Calculated properties

At the PET-MAD-S 1.6 (machine-learned potential) level, Ga2Al2NAs2P (space group Pm) shows a mixing enthalpy with respect to Pm Ga2Al2NP3 and Pm Ga2Al2NAs3 of -1.958 meV/atom.